Computed values

At the DFT (r2SCAN) level, Al5CuMn (space group Cmc2_1) shows a ΔHf of -0.12 eV atom⁻¹.
At the DFT-PBE level, ZnAuCa (space group Pnma) shows a ΔHf of -0.63 eV atom⁻¹.
According to r2SCAN+U, Fe7O9F3 (space group P1) has a ΔHf of -1.86 eV atom⁻¹.
At the DFT (r2SCAN) level, Rh4Cu3LaO12 (space group Im-3) shows a ΔHf of -1.27 eV atom⁻¹.
At the r2SCAN+U+rVV10 level, Mn4NBr5 (space group P-3m1) shows a ΔHf of -0.96 eV atom⁻¹.
According to DFT (r2SCAN), SiB2O5 (space group P-6) has a ΔHf of -2.66 eV atom⁻¹.
According to r2SCAN+rVV10, Hg4O3Br (space group P-1) has a ΔHf of -0.44 eV atom⁻¹.
According to r2SCAN+rVV10, BiSn2Ba5Rb (space group Amm2) has a ΔHf of -0.74 eV atom⁻¹.
According to r2SCAN+U+rVV10, MoRuCl6 (space group R32) has a ΔHf of -0.99 eV atom⁻¹.
At the optB88-vdW level, MoSCl (space group F-43m) shows a ΔHf of -1.07 eV atom⁻¹.
At the DFT-PBE level, Ni13Lu5 (space group R-3m) shows a ΔHf of -0.45 eV atom⁻¹.
At the r2SCAN+rVV10 level, Mg2PoTe (space group I-42d) shows a ΔHf of -0.88 eV atom⁻¹.